DFT results

Hf4ZrS10 (space group P-3m1), Nb substituting for Hf (site 1 of 2), 1 of 12 replaced; HSE06+D3(BJ); calculated energy separation between the highest filled and lowest empty states 0.286 eV; M_tot per cell 1 Bohr magnetons; largest on-site spin moment 0.678 Bohr magnetons
Na2Li2CaBi2 (space group R-3m), Sn substituting for Bi, 1 of 8 replaced; DFT-LDA (remark: doubtful: it includes the strain energy of another functional's geometry); ΔE_sub 1.05 eV
CaBiO3 (space group R3), Na substituting for Ca (site 2 of 2), 25% Na doping; r²SCAN; M_tot per cell 1 Bohr magnetons; largest on-site spin moment 0.170 Bohr magnetons
Ba6In2O (space group P21/c), neutral N in an interstitial position, 36 atoms per supercell; HISS; electronic density of states near the Fermi level (within about 0.4 eV) 0.817 states/eV per atom
Mo2RuAl5 (space group P4/mmm), neutral Ru vacancy, 32 atoms per supercell; GGA-PBEsol; electronic density of states near the Fermi level (within about 0.4 eV) 0.662 states/eV per atom
Sc3Ru2Au (space group P4/mmm), neutral Sc vacancy (13-fold site), supercell size: 24 atoms, reference: pure elements; PET-OMat-S (machine-learned potential); defect formation enthalpy ΔHf 3.43 eV
La2Pd4P3 (space group I-4m2), (100) facet, 6.2 Å thick layer; r²SCAN+SOC; electronic density of states near the Fermi level (within about 0.2 eV) 0.431 states/eV per atom
Ti3IrRh2 (space group P4/mmm), Nb substituting for Ti (next to 8 Rh and 4 Ti), 1 of 12 replaced; GGA-PBEsol; electronic density of states near the Fermi level (within about 0.4 eV) 0.976 states/eV per atom
NbMo3WAl (space group Cm); PET-OMat-S (machine-learned potential); aggregate shear-wave velocity VS 2.816 km/s; Debye temperature ΘD from the average sound velocity 371.6 K
ScIr2Ga4 (space group R-3m), (0001) surface, 6.9 Å film; r²SCAN; mean NN distance 2.607 angstrom; distance between the top and bottom atomic planes of the slab 5.514 angstrom; min. internuclear distance 2.515 angstrom
Zr2PtS6 (space group C2/m); HSE12; calculated Eg 2.26 eV
Ba2Au4GaGe3 (space group P-4m2), neutral H in an interstitial position, supercell size: 30 atoms, reference: pure elements; GGA-PBEsol; defect formation enthalpy ΔHf 0.12 eV
CoNiCu3Al5 (space group P4mm), (110) facet, 8.2 Å thick layer; r²SCAN (remark: doubtful); work function 4.74 eV
SrPdZnGa2 (space group I-4m2); HISS; electronic density of states near the Fermi level (within about 0.4 eV) 0.388 states/eV per atom
Sc8C2O (space group C2/m), (110) facet, 11.2 Å thick layer; DFT-LDA (remark: doubtful: it includes the strain energy of another functional's geometry); surface energy σ 1.56 J m-2
AuAg2 (space group I41/amd), neutral antisite Ag on the Au sublattice, Ag-rich limit, 24-atom supercell; PET-MAD-S 1.6 (machine-learned potential); defect formation enthalpy ΔHf -0.05 eV
tetragonal pentamolybdenum trisilicide (space group I4/mcm), Al substituting for Si (next to 8 Mo and 2 Si), 1 of 18 replaced; r²SCAN; electronic density of states near the Fermi level (within about 0.4 eV) 0.596 states/eV per atom
BaSrPd2Zn2 (space group P-3m1); r²SCAN; a-axis length 4.431 angstrom; lattice parameter c 8.926 angstrom
Y2SSe2 (space group Immm), (010) facet, 5.6 Å thick layer; HSE; calculated Eg 2.59 eV
Pb2Sn2SeTe3 (space group R-3m), (10-10) facet, 6.4 Å thick layer; HSE; ionization potential 4.65 eV
Ti2TaNi2Al5 (space group P4/mbm), (100) facet, 8.6 Å thick layer; HSE; electronic density of states near the Fermi level (within about 0.2 eV) 0.263 states/eV per atom
TiNb2Ru4Al (space group R-3m); r²SCAN+SOC; electronic density of states near the Fermi level (within about 0.4 eV) 0.516 states/eV per atom
SrMg2PtSi (space group I4mm); HSE; electronic density of states near the Fermi level (within about 0.4 eV) 0.317 states/eV per atom
LaRhNP (space group P4/nmm), (100) facet, 3.9 Å thick layer; r²SCAN; EA 2.78 eV